[transition-state theory on r2SCAN+rVV10] Co monomer on Cu(100) with a quarter of the first-layer atoms replaced by Pt (remark: not checked against measurements; the added element's arrangement is assumed; the prefactor is assumed, and may be tenfold off): per-path rate constant for adatom exchange with a surface atom at 25 °C = 7.9e-05 s⁻¹, per-path rate constant for adatom exchange with a surface atom at 100 °C = 0.18 s⁻¹, per-path rate constant for adatom exchange with a surface atom at 250 °C = 1200 s⁻¹, per-path rate constant for adatom exchange with a surface atom at 400 °C = 150000 s⁻¹